Computed values

Sc3CdN(1 0 0) slab in Pm-3m by r2SCAN meta-GGA -> γ_surf 1.5 J/m^2
Sc8C2N3 in C2/m, (310) surface by DFT (PBEsol) -> γ_surf 1.5 J/m^2